Computed values

| crystal | space group | system | method | remark | calculated band gap [eV] | measured |
|---|---|---|---|---|---|---|
| InGeP | P3m1, trigonal | - | LDA | - | 0.0 | - |
| GaSc₄YN₆ | P3m1, trigonal | in the YSc₄InN₆ lattice | rMS-RPBEl | - | 0.6 | - |
| Sc3InN4 | C2/c | +3% biaxial strain in the (001) plane | rev-vdW-DF2 | - | 0.9 | - |
| AgCsO | I4/mmm, tetragonal | - | CAM-B3LYP | - | 5.6 | - |
| brookite TiO2 | Pbca | +4.5% shear strain between [010] and [001] | B3LYP | - | 4.2 | unstrained TiO2 (brookite, Pbca): band gap 3.2 eV (direct) |
| C2H10N2O5 | P21212 | at 2 GPa | DD-RSH-CAM | - | 8.0 | - |
| CdMgCa₂Sr₂P₄ | Cm, monoclinic | [100] axis strained uniaxially by -1% | Hartree-Fock | - | 7.2 | - |
| Rb2Ag2HfS4 | C222 | - | HSE06 | - | 2.9 | - |
| AlInZn₃S₆ | R3, rhombohedral | - | GW (G₀W₀@HSE06) | - | 3.7 | - |
| B2 MgO | - | at a pressure of 4 GPa | DD-RSH-CAM | - | 6.0 | MgO (magnesia, Fm-3m) at ambient pressure: band gap 7.8 eV |
| GaCoNi₂O₆ | R3, rhombohedral | - | PBEsol | doubtful: the gap is so narrow that the bands may be crossed or inverted | 0.1 | - |
| Ga₅In₂As₅Sb₂ | R3m, rhombohedral | - | optPBE-vdW | - | 0.0 | - |
| Al₂Co₃Ta₃ | R32, rhombohedral | - | HSE06 | - | 0.0 | - |
| CuDyOSe | P4/nmm, tetragonal | -1.5% (100) biaxial strain | mBEEF | - | 0.0 | - |
| NiAsO₂ | P1, triclinic | collinear AFM, moments changing sign from one (110) plane to the next | r2SCAN | - | 0.7 | - |
| MnTiAs | P6̄2m, hexagonal | - | LDA | - | 0.0 | - |